Simulation summary

With r²SCAN+U+rVV10, with HSE06's ε∞, we obtain for YMoO3 (space group Pnma) a frequency of the highest optical mode at the Γ point (LO–TO splitting included) of 694 1/cm and a total width Δω of the hyperbolic spectral ranges of 315 1/cm. With r²SCAN+U, with HSE06's ε∞, we obtain for Ca2Ni(OH)6 (space group P21/c) a frequency of the highest optical mode at the Γ point (LO–TO splitting included) of 3745 1/cm and a static birefringence Δn(0) of 1.22. With r²SCAN+U+rVV10, with HSE06's ε∞, we obtain for MoO(PO4) (space group #85) a frequency of the highest optical mode at the Γ point (LO–TO splitting included) of 1213 1/cm and a static birefringence Δn(0) of 0.565. Calculations on Mg2MnSnO6 (space group #146) with r²SCAN, with HSE06's ε∞ yield a frequency of the highest optical mode at the Γ point (LO–TO splitting included) of 724 1/cm and a static birefringence Δn(0) of 0.101. With r²SCAN+U, with HSE06's ε∞, we obtain for Na5Fe3Sb2O10 (space group #1) a frequency of the highest optical mode at the Γ point (LO–TO splitting included) of 653 1/cm and a static birefringence Δn(0) of 1.71. Calculations on KNa2GdBr6 (space group #146) with r²SCAN+rVV10, with HSE06's ε∞ yield a frequency of the highest optical mode at the Γ point (LO–TO splitting included) of 205 1/cm. Calculations on Ca4MnO5 (space group #12) with r²SCAN+U, with PBEsol+U's ε∞ yield a frequency of the highest optical mode at the Γ point (LO–TO splitting included) of 556 1/cm and a 1/ε∞ − 1/ε_0 of 0.194. Calculations on Sr3Fe3TaSi2O14 (space group #150) with r²SCAN+U, with HSE06's ε∞ yield a frequency of the highest optical mode at the Γ point (LO–TO splitting included) of 1016 1/cm. Calculations on CuZnW2O8 (space group P-1) with r²SCAN, with HSE06's ε∞ yield a frequency of the highest optical mode at the Γ point (LO–TO splitting included) of 934 1/cm and a static birefringence Δn(0) of 0.92. Calculations on SrV4O10 (space group P-1) with r²SCAN+U, with HSE06's ε∞ yield a frequency of the highest optical mode at the Γ point (LO–TO splitting included) of 1036 1/cm and a maximum principal refractive index n_max of 2.28. With r²SCAN+U, with HSE06's ε∞, we obtain for Mn2Te3O8 (space group C2/c) a frequency of the highest optical mode at the Γ point (LO–TO splitting included) of 768 1/cm and a static birefringence Δn(0) of 2.43. Calculations on FeVMoO7 (space group #2) with r²SCAN+U, with HSE06's ε∞ yield a frequency of the highest optical mode at the Γ point (LO–TO splitting included) of 1043 1/cm. With r²SCAN+U, with HSE06's ε∞, we obtain for Cu2CoSiO5 (space group #12) a frequency of the highest optical mode at the Γ point (LO–TO splitting included) of 1009 1/cm and a static birefringence Δn(0) of 0.334. With r²SCAN+U, with HSE06's ε∞, we obtain for Cr3MoO6 (space group R3) a frequency of the highest optical mode at the Γ point (LO–TO splitting included) of 713 1/cm. With r²SCAN, with HSE06's ε∞, we obtain for CuMg2V2O8 (space group #14) a frequency of the highest optical mode at the Γ point (LO–TO splitting included) of 982 1/cm and a static birefringence Δn(0) of 0.311. Calculations on NiWO4 (space group P2/c) with r²SCAN+U, with HSE06's ε∞ yield a frequency of the highest optical mode at the Γ point (LO–TO splitting included) of 902 1/cm and a maximum principal refractive index n_max of 2.30. With r²SCAN+rVV10, with HSE06's ε∞, we obtain for Sr2Mn2Sb2O (space group #194) a frequency of the highest optical mode at the Γ point (LO–TO splitting included) of 652 1/cm. Calculations on MgMnCr4O8 (space group #216) with r²SCAN+U, with HSE06's ε∞ yield a frequency of the highest optical mode at the Γ point (LO–TO splitting included) of 721 1/cm. With r²SCAN+U, with HSE06's ε∞, we obtain for double perovskite Sr2CoTeO6 a frequency of the highest optical mode at the Γ point (LO–TO splitting included) of 740 1/cm and a 1/ε∞ − 1/ε_0 of 0.196. Calculations on vaterite-type gadolinium borate (space group #15) with r²SCAN, with HSE06's ε∞ yield a frequency of the highest optical mode at the Γ point (LO–TO splitting included) of 1189 1/cm and a static birefringence Δn(0) of 0.53. With r²SCAN, with HSE06's ε∞, we obtain for CuMoO4-III (space group P-1) a frequency of the highest optical mode at the Γ point (LO–TO splitting included) of 939 1/cm. With r²SCAN+U, with HSE06's ε∞, we obtain for Li4FeSi2O7 (space group #9) a frequency of the highest optical mode at the Γ point (LO–TO splitting included) of 1072 1/cm. Calculations on Ca4FeAl5Si6O24(OH)2 (space group #6) with r²SCAN+U, with HSE06's ε∞ yield a frequency of the highest optical mode at the Γ point (LO–TO splitting included) of 3515 1/cm. Calculations on Mg3NiO4 (space group #221) with r²SCAN, with HSE06's ε∞ yield a frequency of the highest optical mode at the Γ point (LO–TO splitting included) of 687 1/cm.